PBEsol gives neutral interstitial O in MnSn4 (Fmmm, orthorhombic) (30-atom cell) a density of states within about 0.4 eV of the Fermi level of 0.631 states/eV per atom, a spin polarisation near the Fermi level of -0.03 % and a net spin moment of the cell of 0.102 μB.

PBEsol predicts that neutral interstitial Ti in Ti4CuSi4 (C2/m, monoclinic) (27-atom cell) has a density of states within about 0.4 eV of the Fermi level of 0.522 states/eV per atom.

HSE06 gives a neutral Sr vacancy in SrY3In4 (P4/mmm, tetragonal) (32-atom cell) a density of states within about 0.4 eV of the Fermi level of 0.492 states/eV per atom.

r²SCAN+D3(BJ) gives a neutral Rh vacancy (site 1 of 2) in Ta2Rh3 (Fdd2, orthorhombic) (30-atom cell) a density of states within about 0.4 eV of the Fermi level of 0.637 states/eV per atom.